DFT results

Compound & Symmetry & System & Theory & Remark & Result \\
\hline
PtIn & Pm-3m & - & optB88-vdW & - & V/N 18.5 Å3/atom \\
Pt₂Se₆V & P-31m & point defect In_Pt, 16.7% In substitution & r2SCAN+D3(BJ) & - & DOS near E_F (about ±0.4 eV) 0.530 states/eV per atom; spin polarization around the Fermi energy 51.33 %; total magnetic moment per cell 4 Bohr magnetons; largest single-site spin moment (m_max) 1.678 Bohr magnetons \\
Ge₃Si₃Ta₂W & C2 & (001) face, 19.8 Å thick film & optB88-vdW & - & calculated E_g 0.00 eV \\
AsBa₂MgSb & Cmc2₁ & (100) face, 9.5 Å thick film & HISS+SOC & doubtful: it includes the strain energy of another functional's geometry & γ_surf 0.71 J/m^2 \\
IrPt₂ & P-3m1 & (10-10) face, 16.7 Å thick film & LDA & doubtful: it includes the strain energy of another functional's geometry & γ_surf 2.50 J/m^2 \\
Ga₄Mn & R-3m & point defect Fe_Ga, 1 in every 24 substituted & PBEsol & - & DOS near E_F (about ±0.4 eV) 0.374 states/eV per atom; spin polarization around the Fermi energy -5.37 %; total magnetic moment per cell 2.064 Bohr magnetons; largest single-site spin moment (m_max) 2.140 Bohr magnetons \\
Ga₂Ni₈Sb & - & (001)-oriented film, thickness: approx. 11 Å, indexing: ordered cell, substitution: Pt for outermost Ni & PBEsol+DMFT & - & calculated E_g 0.00 eV \\
Ag₂AlSbTe₄ & I-4 & point defect Pb_Ag (site 2 of 2), 1 in every 10 substituted & PBEsol & doubtful & substitutional energy 0.72 eV \\
Au₂Ni₄Sn₇ & C2/m & (100) face, 6.6 Å thick film & MACE-MPA-0 (machine-learned potential) & - & γ_surf 0.74 J/m^2 \\
Al₁₀Cu₂MoW₃ & P4/mmm & point defect Zn_Al (next to 6 Al, 2 Cu, 1 Mo and 3 W), 1 in every 20 substituted & r2SCAN+SOC & - & DOS near E_F (about ±0.4 eV) 0.167 states/eV per atom \\
Ge₅SiTi₃ & C2 & - & PET-MAD-S 1.6 (machine-learned potential) & - & formation energy -0.40 eV/atom \\
GaLiO₈Rh₄ & F-43m & point defect Rh_Ga⁰, supercell of 56 atoms & r2SCAN & - & total magnetic moment per cell 2 Bohr magnetons; largest single-site spin moment (m_max) 1.661 Bohr magnetons \\